[r2SCAN+U] ushkovite (MgFe2(PO4)2(OH)2·8H2O): C45 = -2.3 GPa, C46 = -1.6 GPa, C56 = 2.4 GPa
[r2SCAN] La6Ru2Ag (No. 12): C11 = 57.9 GPa, C12 = 43.7 GPa, C13 = 23.9 GPa, C22 = 66.3 GPa, C23 = 23.4 GPa, C33 = 80.6 GPa
[r2SCAN+rVV10] C22H20Ag2F6N4O6S2 (No. 2): C24 = -6.3 GPa, C25 = 3.3 GPa, C26 = -4.7 GPa, C34 = -4.2 GPa, C35 = 3.1 GPa, C36 = -3.1 GPa
[r2SCAN+rVV10] C5H8LiNO4 (No. 1): C44 = 9.9 GPa, C55 = 7.7 GPa, C66 = 21.4 GPa, C14 = -1.1 GPa, C15 = -3.4 GPa, C16 = 0.3 GPa